Formula, Symmetry, System, Functional, Remark, Result
V2PdAgS4 (vanadium palladium silver sulfide), "P-3m1, #164", "neutral Pd on the Ag site, 32-atom cell", WC, -, density of states within about 0.4 eV of the Fermi level 0.500 states/eV per atom
Ga6N5Sb, "Pm, #6", "neutral Ga vacancy (site 4 of 6), 24-atom cell", rev-vdW-DF2, -, density of states within about 0.4 eV of the Fermi level 0.300 states/eV per atom
In5AlAs6 (indium aluminum arsenide), "P-1, #2", "neutral In vacancy (site 1 of 3), 36-atom cell", HISS, -, density of states within about 0.4 eV of the Fermi level 0.270 states/eV per atom
Hf6CuAs2 (hafnium copper arsenide), "P31m, #157", -, optB86b-vdW, -, density of states within about 0.4 eV of the Fermi level 0.709 states/eV per atom
D019 WIr3, -, -, HSE12, -, density of states within about 0.4 eV of the Fermi level 0.417 states/eV per atom
Sc2C (scandium carbide), "P-3m1, #164", "substitutional N impurity at the C site, 1 in 9", HSE, -, density of states within about 0.4 eV of the Fermi level 0.580 states/eV per atom
Ti2MnRh2CoAl2, "P-4m2, #115", -, LAK, "doubtful: the average over energy may be far from the value at the Fermi level itself, and can even change the other way", density of states within about 0.4 eV of the Fermi level 0.318 states/eV per atom
Ti3Rh2In3 intermetallic, "P-62m, #189", "neutral B interstitial, 24-atom cell", r2SCAN+SOC, -, density of states within about 0.4 eV of the Fermi level 0.624 states/eV per atom
TaMoN (tantalum molybdenum nitride), "P4/nmm, #129", "substitutional Ni impurity at the Mo site, 1 in 8", GGA-PBEsol, -, density of states within about 0.4 eV of the Fermi level 0.427 states/eV per atom
Cu2SnTe3 (copper tin telluride), "Cm, #8", -, GAM, -, density of states within about 0.4 eV of the Fermi level 0.183 states/eV per atom
Mo3MnGa2C2 (molybdenum manganese gallium carbide), "P3m1, #156", "neutral Mo vacancy (site 1 of 3), 32-atom cell", BEEF-vdW, -, density of states within about 0.4 eV of the Fermi level 0.489 states/eV per atom; spin polarisation near the Fermi level -15.34 %; net spin moment of the cell 8.717 μB; largest spin moment on one atom 2.362 μB
TaVN (tantalum vanadium nitride), "P3m1, #156", "neutral N interstitial, 27-atom cell", optB88-vdW, -, density of states within about 0.4 eV of the Fermi level 0.579 states/eV per atom
RhNi5In3Sn3 intermetallic, "Pmm2, #25", "neutral In vacancy (next to 3 In and 6 Ni), 24-atom cell", HISS, -, density of states within about 0.4 eV of the Fermi level 0.368 states/eV per atom
TiCoGe2 (titanium cobalt germanide), "P4/nmm, #129", "neutral Ge vacancy (4-fold site), 32-atom cell", r2SCAN+SOC, -, density of states within about 0.4 eV of the Fermi level 0.590 states/eV per atom
W2MnB2, P4/mbm, "Fe substituting for Mn, 1 in 6", HSE, not the ground state, density of states within about 0.4 eV of the Fermi level 0.275 states/eV per atom; spin polarisation near the Fermi level 16.23 %; net spin moment of the cell 17.98 μB; largest spin moment on one atom 3.362 μB
ScTaCr4 intermetallic, "F-43m, #216", "neutral Cr vacancy, 24-atom cell", HSE, -, density of states within about 0.4 eV of the Fermi level 0.643 states/eV per atom